Computed values

amorphous InGaZnO4, Zn atom (bonded to 4 O; 2.76 Å from the defect) at interstitial H (charge +1; as a hydroxyl; nearest metals Ga at 2.5 Å, In at 2.6 Å, In at 2.8 Å, Zn at 2.8 Å and Ga at 2.8 Å) by r2SCAN meta-GGA (remark: not checked against measurements; a learned potential made the glass; without the cell's charged background, about 0.2 eV higher per unit of positive charge; with the core hole its sign may differ) → Zn 1s XPS binding energy shift (initial-state approximation) referenced to the mean of all Zn sites in the defect-free film 0.74 eV, Zn 1s binding energy shift without final-state effects, relative to the same atom in the absence of the defect 0.24 eV